According to LDA, WTaS3Se [P3m1] has a density of states within about 0.2 eV of the Fermi energy of 0.404 states/eV per atom.
According to PBEsol+SOC, LaIrCoO6 [P312] (remark: doubtful) has a density of states within about 0.2 eV of the Fermi energy of 0.516 states/eV per atom, a largest local spin magnetic moment μ_spin of 0.631 μB and a maximum absolute m_orb over all atomic sites of 0.096 μB.
At the HSE level, Ge3Sn3C2 [R3m] shows a density of states within about 0.2 eV of the Fermi energy of 0.152 states/eV per atom.
According to WC, Cd5S2SeTe2 [C2/m] has a density of states within about 0.2 eV of the Fermi energy of 0.166 states/eV per atom.
At the rVV10 level, MoAl [Pmma] (on the lattice of MoPt) shows a density of states within about 0.2 eV of the Fermi energy of 0.623 states/eV per atom and an average v_F of 5.042 10⁵ m/s.
According to r²SCAN, CSi7 [R3] has a density of states within about 0.2 eV of the Fermi energy of 0.107 states/eV per atom.
At the r²SCAN level, Hf3NbCN3 [I4mm] shows a density of states within about 0.2 eV of the Fermi energy of 0.258 states/eV per atom.
At the LDA+U level, intermetallic NaRhGa [P4/nmm] shows a density of states within about 0.2 eV of the Fermi energy of 0.349 states/eV per atom.
According to GGA-PBEsol, Zr2CSb [P63/mmc] has a density of states within about 0.2 eV of the Fermi energy of 0.499 states/eV per atom, a G_VRH of 63.93 GPa, a modulus of elasticity (Hill average) of 167.1 GPa, a single-crystal elastic constant C11 of 192.7 GPa, a single-crystal elastic constant C12 of 117.3 GPa and a single-crystal elastic constant C13 of 109.9 GPa.
According to vdW-DF, Sr2Au2CoO2S2 [I4/mmm] has a density of states within about 0.2 eV of the Fermi energy of 0.486 states/eV per atom, a spin polarization ratio near the Fermi energy of -80.67 % and a largest local spin magnetic moment μ_spin of 2.061 μB.
At the HSE level, platinum diantimonide [Fm-3m] shows a density of states within about 0.2 eV of the Fermi energy of 0.282 states/eV per atom.
According to HSEsol+SOC, intermetallic Ti3Nb3Ir2 [R32] has a density of states within about 0.2 eV of the Fermi energy of 0.527 states/eV per atom.